Computed values

With r2SCAN+rVV10, we obtain for the reaction [C6H5S]* + Mo(CO)6 → [C6H5S]Mo(CO)5* + CO at a full inhibitor layer of benzenethiol (bound by PhSH → C6H5S* + ½ H2; 2.8 per nm²) on bare TiN(100) surface (1.78 nm² cell) (remark: not checked against measurements; an unconfirmed saddle; its electronic state is in doubt) an activation barrier from the adsorbed state of 1.16 eV.
Calculations on the reaction Ru(cymene)(chd·H)* + H2 → RuH(cymene)(chd·H)* + H* (with that H on an atom that held the fragment) on non-crystalline SiO2 (OH coverage 4.1 nm⁻²) carrying the adduct of O-H* + Ru(cymene)(chd) → O-Ru(cymene)(chd·H)* (1.45 nm² cell) with optB88-vdW//r2SCAN+rVV10 (remark: not checked against measurements; a lower path may exist; one patch of a glass that a learned potential made; the precursor's own reaction is doubtful; the slab has a lower form) yield an activation barrier from the adsorbed state of 1.13 eV and an energy of the transition state with respect to the separated reactants of 0.93 eV.
Calculations on the reaction MoCl5 → MoCl4* + Cl* on amorphous HfO2 with a surface F density of 6.7 nm⁻² (1.19 nm² cell) with HSE06-D3(BJ)//r2SCAN+rVV10 (remark: r2SCAN+rVV10 missed its lab check on barriers; a lower path may exist; one patch of a glass that a learned potential made; the slab has a lower form) yield an activation barrier from the adsorbed state of -0.09 eV and an energy of the transition state with respect to the separated reactants of -1.97 eV.